First-principles data

* tetragonal B2Mo5Si (space group No. 140), -2.4% biaxial strain in the (001) plane: DFT-PBEsol DOS within ~0.4 eV of EF 0.595 states/eV per atom, total energy per atom referenced to zero strain 22.30 meV atom⁻¹, mean in-plane normal stress in the tension-positive convention -12.23 GPa
* beta-pyrochlore CsO6Os2: r²SCAN+D3(BJ)+SOC DOS within ~0.4 eV of EF 0.562 states/eV per atom
* monoclinic ordered W0.5Mo1.5N (space group No. 12), -1% biaxial strain in the (010) plane: DFT (LDA) DOS within ~0.4 eV of EF 0.560 states/eV per atom, total energy per atom referenced to zero strain 4.923 meV atom⁻¹, mean in-plane normal stress in the tension-positive convention -6.583 GPa
* hexagonal Sc5Sn3 (space group No. 193): DFT-PBE DOS within ~0.4 eV of EF 0.778 states/eV per atom
* tetragonal CoFe2MnNi8 (space group No. 123): DFT-PBE DOS within ~0.4 eV of EF 0.870 states/eV per atom, degree of spin polarisation around EF -41.58 %, largest single-site spin moment (m_max) 3.084 μ_B
* trigonal HfMo3N6W2 (space group No. 164), at 8 GPa: DFT-r2SCAN DOS within ~0.4 eV of EF 0.364 states/eV per atom
* tetragonal Al11Ta2Ti3 (space group No. 99): DFT-PBEsol DOS within ~0.4 eV of EF 0.405 states/eV per atom
* monoclinic Ca4NbS8Sb (space group No. 12): DFT-PBE (remark: doubtful: the average over energy may be far from the value at the Fermi level itself, and can even change the other way) DOS within ~0.4 eV of EF 0.205 states/eV per atom
* orthorhombic O4TiW (space group No. 31), +2% biaxial strain in the (001) plane: DFT-r2SCAN DOS within ~0.4 eV of EF 0.432 states/eV per atom, total energy per atom referenced to zero strain 7.517 meV atom⁻¹, mean in-plane normal stress in the tension-positive convention 5.700 GPa
* cubic CoRu3Si8 (space group No. 221): DFT-r2SCAN DOS within ~0.4 eV of EF 0.486 states/eV per atom
* orthorhombic Al7CoTi4 (space group No. 44), -4.5% biaxial strain in the (001) plane, other dimensions held: DFT-PBE DOS within ~0.4 eV of EF 0.548 states/eV per atom, total energy per atom referenced to zero strain 60.63 meV atom⁻¹, mean in-plane normal stress in the tension-positive convention -15.70 GPa
* cubic CNb2 (space group No. 227): DFT (LDA) (remark: doubtful: the average over energy may be far from the value at the Fermi level itself, and can even change the other way) DOS within ~0.4 eV of EF 0.746 states/eV per atom